Compound  Symmetry  Case  Method  Remark  Result
adsorbate-free Si(001)-(2×1)  -  reaction BH3(g) → BH2* + H* (dissociative adsorption) at neighbouring atoms of two dimers in one row (bare Si and bare Si), in-plane supercell area 2.36 nm²  r²SCAN+rVV10  not checked against measurements  adsorption energy before reaction, E(adsorbed) − E(separated) -2.19 eV; E_rxn at the most stable site found (product vs. separated reactants) -2.64 eV
alpha-quartz SiO2  -  interstitial H atom neighboring an interstitial H atom, charge -1, spin 1/2, about C2 symmetry, nucleus: Si with 4 O at 1.58 to 1.63 Å, 2.71 Å from the atom with the most spin, mean of 2 alike  HSE  this charge is never the stable one; the isotropic part lacks core polarization  ²⁹Si HFC Axx (principal value of smallest magnitude) -1.25 MHz; ²⁹Si principal hyperfine coupling constant (intermediate in magnitude) -2.01 MHz; ²⁹Si A-tensor eigenvalue of greatest magnitude -2.89 MHz
bare (100)-oriented germanium surface with asymmetric dimers in a primitive (2×2) pattern  -  C atom (bonded to 3 H and O) of intact adsorbed MeOH, surface concentration Γ = 0.78 nm⁻²  r²SCAN ΔSCF on r²SCAN+rVV10 geometries  less sure, as electrons probably drifted into a level that the hole pulls down  C 1s binding energy (referenced to the vacuum level of the adsorbate-free surface, calibrated to one measured line) 291.74 eV
reaction Ru(CH2CHCH2)2(cod)(g) + 14 NH3(g) → Ru(s) + 14 HCN(g) + 25 H2(g)  -  cod: 1,5-cyclooctadiene  ωB97M-V with measured sublimation enthalpies  this method missed its lab check  reaction enthalpy at 298 K 25.09 eV
InGaZnO4  P2/m  Zn-on-In antisite, cation-ordered structure, In site coordinated by 6 O, average distance 2.19 Å, total magnetic moment 2 μB for q = +1 and 1 μB for q = 0  HISS  -  ΔQ (+1/0) 10.46 amu^½ Å; ΔR_max between charge states +1 and 0 1.09 Å
SiO2 on Si(001) (model 2)  -  Si atom (bonded to 2 O at 1.62 to 1.64 Å and 2 Si at 2.31 to 2.42 Å; 0.1 Å into the amorphous SiO2 from the interface) in a stack  r²SCAN ΔSCF on HSE06 geometries  atoms' shifts narrowly missed their lab check; one small model of the interface; the frozen core made Si's shifts 12% too large in test molecules; includes this model's interface dipole  Si 2p core-level shift with respect to the mean binding energy in the silicon interior 1.87 eV
wurtzite AlN  P63mc  N self-interstitial, charge +1, spin 1, about Cs symmetry, nucleus: Al with 4 N at 1.85 to 1.92 Å, 1.92 Å from the atom with the most spin  r²SCAN on HSE06 geometries  the isotropic part lacks core polarization  a_iso(²⁷Al) 20.8 MHz; axial part b of the aluminum-27 hyperfine interaction (A∥ = A_iso + 2b) 4.15 MHz
InAs (F-43m) at 6.25% C occupancy of the In site (1.1×10²¹ C atoms per cm³)  -  periodically arranged neutral impurities, cell dimensions from r2SCAN+rVV10 for the undoped crystal, no spin-orbit interaction  LAK on r²SCAN geometries  not checked against measurements; its carriers are neither clearly free nor bound  ΔE_VBM (doped minus undoped, host cores aligned) -0.046 eV; VBM spectral weight 88 %; C character at the top of the valence band 0.8 %
the gas-phase ion-pair formation e⁻ + NbO2Br → NbO2⁺ + Br⁻ + e⁻  -  -  PBE0-D3(BJ)//ωB97X-D3(BJ)  not checked against measurements  thermochemical onset at 0 K 8.68 eV
hydrogenated amorphous silicon nitride (a-SiN:H, 20 at.% H, Si44N62H26 supercell)  -  one Kr atom, bottleneck in one amorphous cell, ringed by 9 Si and 9 N atoms, centred 1.71 Å from the closest atom of the unperturbed matrix, shortest contact d(Kr–H) = 2.30 Å, at the TS  r²SCAN+rVV10  the glass is a bond-switching model  Bader charge on Kr 0.00 e; maximum atomic displacement of the glass 0.90 Å; strain energy stored in the glass 0.92 eV
polar Pca2₁ phase of Hf0.5Zr0.5O2 with 6.25 cat.% Gd and compensating vacancies on 1.56% of O sites  -  coherently strained (001) film, -2% biaxial, disorder represented by one Hf15Zr15Gd2O63 quasirandom cell, single ferroelectric domain, 1-axis long, 3-axis parallel to the fluorite-referenced polarization  r²SCAN  not checked against measurements  piezoelectric coefficient e33 -0.80 C/m2; piezoelectric coefficient e31 -0.78 C/m2; piezoelectric coefficient e32 -1.68 C/m2; piezoelectric coefficient e15 -0.03 C/m2; piezoelectric coefficient e24 0.79 C/m2
Σ11 (113)[1-10] symmetric tilt grain boundary of CaF2-structured CoSi2 with substitutional Ag on Co sites  -  boundary loaded with 2.13 solute atoms per nm²  PBEsol + Landauer transport  the same calculation in r2SCAN missed its lab check on pure metals' clean boundaries; may not be converged  change in specific resistance relative to the clean grain boundary 0.47 fΩ m²; specific resistance 2.34 fΩ m²; 1 − T̄ (T̄ = mean electron transmission probability) 65.5 %; Landauer conductance per unit cross-sectional area 0.2794 ×10¹⁵ S/m²
gaseous CHF2  -  name: difluoromethyl radical  binary-encounter-Bethe (BEB) theory on Hartree-Fock orbitals with an ωB97M-V threshold  not checked against measurements  energy of the electron-impact ionisation cross-section maximum 113 eV
dissociation of adsorbed Ru(CO)5 into adsorbed Ru(CO)4 and CO on the Al-terminated RuAl(100) surface  -  -  harmonic transition-state theory on r²SCAN+rVV10//rev-vdW-DF2  the same calculation in rev-vdW-DF2 missed its lab check on barriers  log₁₀ of the forward rate constant kf (s⁻¹) at 200 °C 9.4; log₁₀ of the forward rate constant kf (s⁻¹) at 300 °C 10.4; log₁₀ of the forward rate constant kf (s⁻¹) at 400 °C 11.1; lg(k_rev/s⁻¹) at 300 °C, site-normalised, unit coverages 6.6; log10 of the reactive sticking coefficient at 300 °C 0.0
(111) facet of MgO, hydroxylated to 13.1 bridging OH per nm²  -  surface O atom (bonded to 3 Mg, and to Mo of the adsorbate; level with the adsorbate-free surface's top heavy atom) beside the adsorbed product of the step O-H* + MoO2Cl2 → O-MoO2Cl* + HCl, surface concentration Γ = 1.09 nm⁻²  r²SCAN ΔSCF on r²SCAN+rVV10 geometries  its lab check passed, but had no case like this; the product may have lower forms  O 1s binding energy (referenced to the vacuum level of the adsorbate-free surface, calibrated to one measured line) 533.21 eV; oxygen 1s core-electron binding energy shift (ΔCEBE) from the same level in the substrate 0.98 eV; initial-state contribution to the O 1s core-level shift relative to the substrate peak 1.51 eV; final-state component of the O 1s CLS (referenced to the substrate line) -0.53 eV
Zr3AlN  Cmcm  crystal structure from r2SCAN, cell edges a, c, b in order of increasing length  HSE  -  areal ballistic conductance for transport normal to the (111) plane 0.650 ×10¹⁵ S/m²
aqueous conversion of [CdCl3(H2O)3]⁻ (distorted octahedral, singlet) to [CdCl3(H2O)]⁻ (tetrahedral, singlet)  -  H₂O(l) used to balance the equation  ωB97M-V/SMD//B3LYP-D4 with no outer waters  not checked against measurements  standard Gibbs free energy change at 25 °C -22.8 kJ/mol
gas-phase electron-impact dissociative ionization e + W(CO)4(N2) → W(CO)4⁺ + N2 + 2e  -  -  ωB97M-V//ωB97X-D3(BJ)  not checked against measurements; far from the other functionals  thermochemical onset at 0 K 8.79 eV
CH3NH adsorbed on CoAl(110) exposing both Al and Co atoms  -  -  r²SCAN+rVV10//rev-vdW-DF2  the same calculation in rev-vdW-DF2 missed its lab check; the slab's lower magnetic state isn't used  formation energy (gas-phase references: CH4, NH3, H2) 0.29 eV
TiO2 in the anatase structure with Ti-site substitution of 2 Ce per 8 f.u.  -  single SQS cell of P-1 symmetry, stress-free lattice, ideal anatase axes chosen so that a ≤ b, single domain, mechanically clamped response at 0 K  DFT-LDA  the same calculation in r2SCAN+rVV10 missed its lab check; the anatase cell is partly reconstructed  min. principal dielectric constant (static) 27.4; intermediate principal static dielectric constant 30.0; largest principal component of the total (electronic + ionic) static dielectric tensor 64.2
perovskite-type SrTiO3 in which barium replaces 1 of the strontium atoms in 4 formula units  -  (110) film at 0% biaxial strain, space group Pm, pseudocubic axes a ≤ b, single domain at 0 K and fixed strain  GGA-PBEsol  the same calculation in r2SCAN+rVV10 missed its lab check; for one orientation of the dopants; seems to include a switch that may be irreversible; the cell is polar, so this may be a frozen ferroelectric's response; omits the quantum motion that keeps real SrTiO3 non-polar  large-signal out-of-plane permittivity over ±1 MV/cm 333; induced OOP polarization at 1 MV/cm (dielectrically stiffer sense) 7.95 μC/cm²; dielectric energy storage density under 1 MV/cm perpendicular to the film for the stiffer field sign 3.60 J/cm³
third transition state in the aqueous cleavage of the Si-O bond of Si(OH)3-OHf(OH)3 (a cluster model of a silicate of Hf) by water (helped by H3PO4)  -  3 further explicit waters, etchant at 1 mol/L, associative path; at this point: Si-O breaks  B3LYP-D4/C-PCM  -  distance between the central Si and the leaving O 2.309 Å; abs(ν_imag) 152 cm^-1
bare TiN(100)  -  reaction [C2H3O2]* + Zr(NMe2)4 → NMe2* + [C2H3O2]Zr(NMe2)3* (Zr(NMe2)4 = tetrakis(dimethylamido)zirconium) at a full inhibitor layer of acetic acid (bound by AcOH → C2H3O2* + ½ H2; 5.6 per nm²), 1.78 nm² cell  optB88-vdW//r²SCAN+rVV10  not checked against measurements; a higher saddle may lie on the way; an unconfirmed saddle  transition-state energy referenced to the reactants at infinite separation 1.48 eV
conversion of adsorbed CH3N(CH3)CHO and adsorbed oxygen into adsorbed CH3N(CH3)CO and adsorbed OH on Cu(111)  -  -  optB88-vdW//rev-vdW-DF2  not checked against measurements  reaction energy for separately adsorbed reactants and products -0.10 eV
O atom loss from gaseous IrO2I2 to form IrOI2  -  -  r²SCAN-D4//ωB97X-D3(BJ)  not checked against measurements  bond dissociation energy at 0 K 3.87 eV
BeO  P63mc  deformation-type intrinsic stacking fault (I2) on (0001), ε⊥ = +3% (tension positive), energies as enthalpies at the resulting constant normal stress  LDA on r²SCAN geometries  -  −eΔφ across the fault, going toward the cation face (φ = electrostatic potential) -0.200 eV
gas-phase silylation reaction Al(CH3)2Cl + SiHCl3 → Al(SiCl3)(CH3)2 + HCl  -  -  ωB97M-V//ωB97X-D3(BJ)  -  quantum tunnelling correction factor at 100 °C from the Eckart model for the highest transition state 1.1; quantum tunnelling correction factor at 200 °C from the Eckart model for the highest transition state 1.1; quantum tunnelling correction factor at 300 °C from the Eckart model for the highest transition state 1; quantum tunnelling correction factor at 400 °C from the Eckart model for the highest transition state 1
In-Zn-O in the amorphous phase (In:Zn at. ratio 1:1)  -  O atom (bonded to 3 In and 1 Zn at 2.05 to 2.28 Å), quenched sample no. 4, free of defects  r²SCAN with semicore states  such values missed their lab check; a learned potential made the glass  ¹⁷O quadrupolar coupling constant C_Q -1.36 MHz
C2H2 on tetragonal MoSi2(112) with Si termination  -  -  RPBE//rev-vdW-DF2  the same calculation in rev-vdW-DF2 missed its lab check  adsorption energy E_ads (negative = bound) -1.64 eV; formation energy with CH4(g) and H2(g) as reference states 2.89 eV
wurtzite GaN with Mg on 8.33% of the cation sites and Ti on 8.33% of the cation sites  -  (0001) film at +2% biaxial strain, one quasi-random Ga40Mg4Ti4N48 cell  r²SCAN  not checked against measurements  static dielectric tensor component ε11 = ε22 at constant strain (3 ∥ c) 10.94; ε∥(0) for E ∥ c at fixed strain 12.45
3C-SiC  F-43m  P incorporated on the C sublattice, defect charge +1, concentration 1e20 cm⁻³, carrier-phonon scattering not included  r²SCAN + T-matrix and Boltzmann transport  this method missed its lab check on dopants that give free carriers; the defect's scattering is probably a little low; may not be converged in the phonon mesh  decrease in the lattice contribution to the thermal conductivity at 300 K 35 %; extra thermal resistivity at T = 300 K 1.1 m K/kW
tetragonal BaTiO3  P4mm  Ru on Ba's site  DD-RSH-CAM  the perfect host is probably unstable at 0 K  dNN(Ru–O) at q = +1 1.88 Å; Ru off-site displacement, q = +1 1.03 Å; dNN(Ru–O) at q = 0 1.97 Å; Ru off-site displacement, q = 0 1.03 Å; dNN(Ru–O) at q = -1 2.02 Å; Ru off-site displacement, q = -1 1.59 Å